CeGa2Al2 (I4/mmm): theory against experiment

Band gap: calculated: PBE 0.00 eV; PW91 0.00 eV; r2SCAN 0.00 eV; PBEsol 0.00 eV | expt.: 0 eV (a metal, no gap)